DFT results

DFT-PBEsol predicts that Fe<sub>2</sub>CoMgB (#123) has an average volume per atom of 11.3 Å³ per atom.
DFT (r2SCAN) predicts that Au2SnBi (Cm) has an average volume per atom of 24.4 Å³ per atom.